TiN(100) (clean surface), tricarbonyl(2,3-dimethylbutadiene)ruthenium adsorbed on a full inhibitor layer of 3-hexyne (bound by hexyne → C6H9* + ½ H2; 2.8 per nm²), 1.78 nm² cell / r2SCAN+rVV10 (remark: not checked against measurements; its electronic state is in doubt) / molecular ΔE$_{ads}$ (negative for binding) -0.66 eV
amorphous SiO$_2$ with 4.1 OH per 100 Å² of surface, (cyclopentadienyl)tris(dimethylamido)hafnium adsorbed on a full inhibitor layer of butylphosphonic acid (bound by BuPO3H2 + OH* → PC4H10O3* + H2O; 3.4 per nm²), less one molecule per cell,, 1.45 nm² cell / r2SCAN+rVV10 (remark: not checked against measurements; one patch of a glass that a learned potential made; the slab has a lower form) / molecular ΔE$_{ads}$ (negative for binding) -1.03 eV
amorphous HfO$_2$ with 6.7 OH per 100 Å² of surface, H2O adsorbed on a full inhibitor layer of hexanethiol (bound by HexSH + OH* → C6H13S* + H2O; 4.2 per nm²), 1.19 nm² cell / rev-vdW-DF2//r2SCAN+rVV10 (remark: r2SCAN+rVV10 missed its lab check on layers' densities and losses; one patch of a glass that a learned potential made) / molecular ΔE$_{ads}$ (negative for binding) -0.58 eV
bare W(110), (cyclopentadienyl)tris(dimethylamido)hafnium adsorbed on a full inhibitor layer of trimethoxy(propyl)silane (bound by Si(nPr)(OMe)3 → SiC5H13O2* + CH2O* + ½ H2; 2.0 per nm²), 1.48 nm² cell / r2SCAN+rVV10 (remark: not checked against measurements) / molecular ΔE$_{ads}$ (negative for binding) -0.92 eV